DFT results

| Formula | System | Theory | Remark | Result |
|---|---|---|---|---|
| aqueous-phase reaction of OH⁻ and N(CH3)4⁺ with the silicon cluster model SiH(OH)2-SiH3 that breaks the Si–Si bond | with 3 extra water molecules treated explicitly, 1 mol L⁻¹ preassembled etchant, via an associative pathway | ωB97M-V/C-PCM//B3LYP-D4 | this method missed its lab check; rough, as its top isn't a saddle | ΔG‡ at 25 °C (maximum rise in G from the reactants or any prior minimum) 48.4 kJ/mol; lg(k/s⁻¹) per bond from Eyring theory at 25 °C and c(preassociated etchant) = 1 mol/L 4.3 |
| short-circuited Ir/o-Hf0.5Zr0.5O2/Ir heterostructure (polar Pca2_1 phase, all layers (111)-oriented) | 6 cation planes thick, ordered alloy, fcc Ir strained to fit the film, abrupt single-domain model, polarization counted from cubic fluorite, with 1/2 O removed and 1/2 F added for each outermost cation at its top interface, polarized toward the top interface | PBEsol on r²SCAN+rVV10 geometries | not checked against measurements | out-of-plane electric field in the film (negative when opposite to the polarization) -0.2 MV/cm |
| the reaction Ti(N(CH3)2)2Cl2* → Ti(N(CH3)2)2Cl* + Cl* on Si-terminated C54-TiSi2(111) precovered with 8.8 Cl per nm² | 1.36 nm² cell | r²SCAN+rVV10//rev-vdW-DF2 | the same calculation in rev-vdW-DF2 missed its lab check on clean surfaces' barriers; the barrier may be too high, as the path starts above the reactants' lowest state; the saddle has no imaginary mode on a rigid slab; the surface itself rearranges; counts from the reactant's rearranged layer; the top may be too high, as its layer is in a higher form than the reactant's; the search may have missed a lower arrangement of the layer; may include a further rebuilding of the surface; it binds differently on the clean surface | transition-state energy relative to that on the clean surface, both referenced to the gas phase 2.40 eV |
| amorphous In-Ga oxide (In:Ga = 1:2) | Ga atom (bonded to 4 O; 3.63 Å from the defect) at an O vacancy (charge 0; the missing O was bonded to 1 In and 2 Ga; nearest metals In at 1.7 Å, Ga at 1.8 Å, Ga at 2.8 Å, Ga at 3.1 Å and In at 3.3 Å) | LAK on r²SCAN geometries | such values missed their lab check; a learned potential made the glass; includes a lasting rearrangement of the glass | ⁷¹Ga quadrupole coupling constant (C_Q) 18.3 MHz |
| (001)-oriented polar orthorhombic Hf0.5Zr0.5O2 (space group Pca2_1) between short-circuited titanium-terminated TiN(111) electrodes | N = 8 cation planes, ordered alloy, strained rock-salt TiN fitted to the film, atomically sharp single-domain model, polarization referenced to cubic fluorite, Ta replacing the electrode metal in the plane touching the top interface, polarization directed away from the top interface | LDA on r²SCAN+rVV10 geometries | the same calculation in HSE06 missed its lab check; the film became distorted at an interface | n-type SBH (polarization away from the interface) 0.79 eV; Φn (P pointing toward the interface) 0.30 eV; p-type Schottky barrier with polarisation pointing away from the interface 3.17 eV; hole barrier Φh at the interface with positive bound polarization charge 3.66 eV |
| regular Si-N bond near the interface of nitrided SiO2 on Si0.75Ge0.25(110) strained to Si | 0.2 Å into the amorphous SiO2 from interface 1, total charge 0, reaction: Si-N + H2 → Si-H + H-N | HSE06 + transition-state theory with a kT/h prefactor | one path at one site in one model; may include a change elsewhere in the stack; not checked against measurements | log10(k_forward [s⁻¹]), ZPE included, at 125 °C -0.2; log10(k_forward [s⁻¹]), ZPE included, at 400 °C 5.4; log10 of the ZPE-corrected reverse rate constant in s⁻¹ at 125 °C -9.6; log10 of the ZPE-corrected reverse rate constant in s⁻¹ at 400 °C -0.2 |
| a Si dangling bond (backed by two Si and one O) near the interface of Al2O3 on Si(001) | 0.6 Å into the Si from interface 1, the upper (001) face of Si against Al2O3, total charge 0, reaction: among the atoms of Si-H + HCl, a step that breaks Si-H and O-H and forms Si-Cl, Al-O and H-H | r2SCAN meta-GGA | one path at one site in one model; a more direct path may be much lower; the products have a lower arrangement; only H's modes are counted; not checked against measurements | ΔZPE of the forward barrier for H -0.088 eV; forward-barrier shift from zero-point motion with deuterium -0.063 eV; zero-point energy correction to the reverse barrier for hydrogen -0.014 eV; change in reverse barrier height due to zero-point energy, D case -0.010 eV; ΔE_ZPE (reaction, H) -0.074 eV; ΔZPE of reaction for D -0.053 eV |
| amorphous oxide of In and Zn in the atomic ratio 5:1 | Zn atom (bonded to 4 O; 3.70 Å from the defect) at an O vacancy holding one H (charge +1; as H on metal; the missing O was bonded to 4 In; nearest metals In at 2.0 Å, In at 2.4 Å, In at 2.4 Å, In at 2.9 Å and In at 3.4 Å) | r2SCAN meta-GGA | not checked against measurements; a learned potential made the glass; without the cell's charged background, about 0.2 eV higher per unit of positive charge; with the core hole its sign may differ | ΔEB(Zn 1s, initial state) with respect to the pristine-film Zn average -0.11 eV; initial-state contribution to the Zn 1s binding energy shift, referenced to the same atom with no defect present -0.10 eV |